Calculated properties

Calculations on a Pt dopant on a Zr site in monoclinic zirconium dioxide (P21/c, No. 14) (charge -3, spin 1/2, about C1 symmetry, nucleus: O with 2 Zr at 1.97 to 2.06 Å and 1 Pt at 2.21 Å, 2.21 Å from the atom with the most spin) with PBEsol on HSE06 geometries (remark: this charge is never the stable one) yield an isotropic ¹⁷O hyperfine coupling a of -80.6 MHz, an axial ¹⁷O hyperfine coupling b (A∥ = a + 2b) of -11.1 MHz, a quadrupole coupling eQVzz/h of ¹⁷O of -2.58 MHz and a net spin on the atom (in its Voronoi cell) of 0.089 electrons. Calculations on the gas-phase ligand-exchange reaction RhF6 + Al(C2H5)3 → Rh(C2H5)F5 + Al(C2H5)2F with r2SCAN-D4 on a saddle from the learned potential OrbMol-v2 (remark: not checked against measurements; DFT didn't confirm this saddle) yield a transition-state electronic energy relative to the separated reactants (quartet path) of -206.8 kJ/mol. With DFT-r2SCAN, we obtain for the antipolar Pbca phase of HfO2 with 12.5% of the cations replaced by Al, another 6.25% by Si and 3.12% of the O atoms removed for charge compensation (fully relaxed, single Hf26Al4Si2O62 SQS) (remark: not checked against measurements) an energy relative to the polar Pca21 phase of -11.3 meV per formula unit. With LDA on r2SCAN+rVV10 geometries, we obtain for a free-standing (001) film of 6 cation layers cut from monoclinic (P21/c) ZrO2 (2×1 cell, bare, doped with 2 La for Zr and 1 O vacancy per 54 Å² cell, dopants in the middle layers) (remark: not checked against measurements; the doped film is only metastable) a solution energy (taking up hexagonal La2O3 and giving off monoclinic ZrO2) of 0.301 eV per La and a magnitude of the change on doping in the vacuum-level step of 0.33 eV. Calculations on a complex of a F dopant on an O site and a F dopant on an O site in C-type yttria (charge +1, spin 1/2, about C1 symmetry, nucleus: Y with 4 O at 2.19 to 2.30 Å and 2 F at 2.32 to 2.42 Å, with the most spin) with PBEsol on HSE06 geometries (remark: hardly checked against measurements for such a metal; this charge is never the stable one; the orbital term is left out, and may be large; the isotropic part lacks core polarization) yield an isotropic ⁸⁹Y hyperfine coupling a of -44.9 MHz and an axial ⁸⁹Y hyperfine coupling b (A∥ = a + 2b) of -3.69 MHz. With HSE06 on r2SCAN geometries, we obtain for an O atom (bonded to 3 In; 3.11 Å from the defect) at an O vacancy with one H 3.3 Å away (charge -1; as H on metal; the missing O was bonded to 3 In; the metals nearest to the vacant site are In at 1.4 Å, In at 1.9 Å, In at 2.3 Å, In at 3.1 Å and In at 3.8 Å) in amorphous form of In2O3 (remark: such values missed their lab check; a learned potential made the glass; metals trap two of the electrons, and in HSE06 such forms are almost never as stable as charge +1) a quadrupole coupling C_Q of ¹⁷O of 5.54 MHz. Calculations on the band of the bend of SiH bonded to B, two Si and Sn (2 modes per cell) at the reacting site after the step BH3(g) → BH2* + H* (at the two atoms of one dimer (bare Si and bare Sn)) on bare silicon (001) surface with a 2×1 reconstruction (simulation cell of 2.4 nm²) with DFT-PBEsol (remark: the product may have lower forms) yield a harmonic wavenumber (intensity-weighted mean) of 583 cm-1. With r2SCAN+rVV10 with PBEsol's Born charges and ε∞, we obtain for the 8-formula-unit BaTiO3 perovskite supercell with 1 Na substituted for Ba and 1 Ta for Ti (single SQS, zero stress, Cm, pseudocubic a ≤ b ≤ c, monodomain, 0 K, clamped) (remark: this method missed its lab check; the cell is polar, so this may be a frozen ferroelectric's response; its force constants are noisier than usual) a polarization induced by 1 MV/cm (along b, in the softer sense) of 5.98 μC/cm² and an energy density stored at 1 MV/cm (along b, in the softer sense) of 3.17 J/cm³. With rev-vdW-DF2, we obtain for the band of the Si-O stretch of OH bonded to Hf and Si (one mode per cell) at the reacting site after the step O-HfCl3* + O → O-HfOCl2* + Cl (earlier: HfCl4 binds at O-H and loses Cl as HCl) on (101) surface of α-cristobalite SiO2 with 4.9 Q³ silanols/nm² (simulation cell of 1.6 nm²) (remark: the product may have lower forms) a mean length of the stretching bonds of 1.699 Å. With r2SCAN on HSE06 geometries, we obtain for Be on C's site next to Sn on C's site in C (Fd-3m) (charge +1, spin 1/2, about Cs symmetry, nucleus: C with 3 C at 1.50 to 1.52 Å and 1 Sn at 2.00 Å, with the most spin, mean of 2 alike) a net spin on the atom (in its Voronoi cell) of 0.161 electrons. Calculations on an N atom (bonded to 2 C and Al, and to Hf of the surface) of intact adsorbed Al(NMe2)3 on amorphous HfO2 with 6.7 OH per nm² (coverage 0.84 per nm²) with r2SCAN ΔSCF on r2SCAN+rVV10 geometries (remark: its lab check passed, but had no case like this; one small patch, and a learned potential made the glass; at best metastable, as a reacted form is lower) yield a core-level N 1s binding energy (from the vacuum level of the adsorbate-free surface, calibrated to one measured line) of 402.87 eV. Calculations on W on In's site next to interstitial O in InGaZnO4 (P2/m) (with its cations ordered, on the In site with 6 O neighbours at a mean 2.19 Å, net spin 1 μB at charge +2 and 0 μB at charge +1, in a metastable form at charge +2) with HISS (remark: one charge is never the lowest (negative U); this method missed its lab check) yield a transition level above valence band (+2/+1) of 1.03 eV and a transition level below conduction band (+2/+1) of 3.02 eV.